Within HSE06 on r2SCAN geometries, an extra magnesium atom in H-free silicon oxycarbide glass containing 9% C (Fermi energy at midgap) (remark: not checked against measurements; the glass is a bond-switching model; no lower charge was tried) is found to have a lowest-energy charge state of 0.00 e. Within HSE, missing oxygen atom in amorphous In-Ga-Zn oxide with In, Ga and Zn in the atomic ratio 10:1:1 (4 In in the first coordination shell of the O site, averaged over 10 sites) (remark: a learned potential made the glass; not checked against measurements) is found to have a minimum single-hop barrier for vacancy migration, q = +2 of 0.30 eV.